Calculated properties

- LiSr$_2$O$_2$Br [#166]: AM05 calculated E$_g$^dir 3.425 eV
- CrB-type yttrium monosilicide [#63], -4.5% uniaxial strain along [010], other dimensions held: r2SCAN meta-GGA mean nearest-neighbour distance 2.663 Å, distance from yttrium to the closest atom in its first coordination shell 2.863 Å, longest Y–X distance (X = first-shell neighbor) 3.058 Å